Calculated properties

rVV10 gives FeWS2Se2 (C2/m) (on the lattice of SnWS2Se2) a total magnetic moment per atom of 0.5 μ_B/atom.
DFT-LDA predicts that CaPbTl2Se2I2 (#160) (remark: doubtful: it includes the strain energy of another functional's geometry) has an E_f of -1.1 eV atom⁻¹.
r2SCAN meta-GGA predicts that CuGeSiP3 (#8) has an a-axis lattice constant of 6.501 angstrom, a b of 11.21 angstrom, a length of lattice vector c of 6.459 angstrom, a theoretical density of 3.854 g/cc, an average nearest-neighbour interatomic distance of 2.244 angstrom and a β (conventional cell) of 109.6 deg.
r2SCAN meta-GGA predicts that intermetallic Sc5Pt4Sn (#123) has an E_f of -1.2 eV atom⁻¹.
SevenNet-l3i5 (machine-learned potential) gives the hafnium niobium carbide HfNb4C5 (#166) a single-crystal elastic constant C44 of 198.1 GPa, an isotropic Poisson ratio (VRH) of 0.253, a polycrystalline longitudinal sound velocity of 7.576 km/s, an aggregate shear-wave velocity VS of 4.354 km/s and a θD^el of 635.3 K.
r²SCAN+D4 predicts that B6NP5 (#25) (under biaxial strain of -1.5% in the (001) plane) has a calculated smallest valence-to-conduction band gap at the same k-point of 1.161 eV.
SevenNet-l3i5 (machine-learned potential) gives Na6PNbS8 (#115) a single-crystal elastic constant C44 of 0.82 GPa and an isotropic Poisson ratio (VRH) of 0.345.
GAM gives NiO2 (I41/amd) an electronic DOS in a window of about ±0.2 eV centered on the Fermi energy of 0.771 states/eV per atom.
r2SCAN meta-GGA gives intermetallic AgGa5 (#140) an electronic DOS in a window of about ±0.4 eV centered on the Fermi energy of 0.305 states/eV per atom.
DFT (PBEsol) gives Cu6AuSn (P-6m2) an average volume per atom of 13 Å3/atom.
DFT (PBEsol) predicts that Ca3Ti2O7 (I4/mmm) has an average volume per atom of 12 Å3/atom.
GAM predicts that Zn3STe2 (#156) has a single-crystal elastic constant C13 of 20.12 GPa, a single-crystal elastic constant C33 of 86.15 GPa, a single-crystal elastic constant C44 of 19.44 GPa, an isotropic Poisson ratio (VRH) of 0.277, a polycrystalline longitudinal sound velocity of 3.764 km/s and an aggregate shear-wave velocity VS of 2.090 km/s.
PET-MAD-S 1.6 (machine-learned potential) gives Nb5W2 (R-3m) (on the lattice of V5W2) a single-crystal elastic constant C44 of 110.1 GPa, an isotropic Poisson ratio (VRH) of 0.387, a polycrystalline longitudinal sound velocity of 6.211 km/s, an aggregate shear-wave velocity VS of 2.670 km/s and a θD^el of 370.5 K.
MACE-MPA-0 (machine-learned potential) gives cubic Laves phase CaIr2 (remark: without LO-TO splitting) a highest Γ-point phonon frequency of 206 cm^-1.
PET-MAD-S 1.6 (machine-learned potential) predicts that SrAs2Se3S (P1) (P1 order with 36% unlike pairs) has a ΔE relative to the P1 ordered structure (54% unlike pairs) of 13.07 meV per atom.
PET-MAD-S 1.6+D3(BJ) (machine-learned potential) gives ordered GaTe0.5S0.5 (#160) (-1% axial strain in the [1-100] direction) an average volume per atom of 26 Å3/atom.